Fe₅Co₄Ni intermetallic [P4/mmm, no. 123], lattice fixed to that of Fe₅Co₄Pt
functional: DFT (PBEsol)
density of states N(E) averaged over approximately EF ± 0.2 eV: 0.890 states/eV per atom
near-EF spin polarization: -64.00 %
largest local spin magnetic moment μ_spin: 2.754 Bohr magnetons

Ti₂WCN₂ [Imm2, no. 44]
functional: DFT-LDA
density of states N(E) averaged over approximately EF ± 0.2 eV: 0.403 states/eV per atom

W₄IrNi intermetallic [R-3m, no. 166]
functional: DFT (PBE)
density of states N(E) averaged over approximately EF ± 0.2 eV: 0.914 states/eV per atom

PdInSn₂ intermetallic [P-3m1, no. 164]
functional: rev-vdW-DF2
density of states N(E) averaged over approximately EF ± 0.2 eV: 0.404 states/eV per atom
average vF: 7.349 10⁵ m/s

Li₃Sb (lithium antimonide) [P4/mmm, no. 123]
functional: DFT (PBEsol)
density of states N(E) averaged over approximately EF ± 0.2 eV: 0.457 states/eV per atom
average vF: 5.547 10⁵ m/s

TaMo intermetallic [Cmmm, no. 65]
functional: rev-vdW-DF2
density of states N(E) averaged over approximately EF ± 0.2 eV: 0.686 states/eV per atom
average vF: 6.851 10⁵ m/s

TiPdZn₂ intermetallic [Fm-3m, no. 225], under uniaxial strain of +1.6% in the [110] direction
functional: LAK
density of states N(E) averaged over approximately EF ± 0.2 eV: 0.459 states/eV per atom
average vF: 3.217 10⁵ m/s

rhombohedral Bi [R-3m]
functional: DFT (PBEsol)
remark: doubtful
density of states N(E) averaged over approximately EF ± 0.2 eV: 0.081 states/eV per atom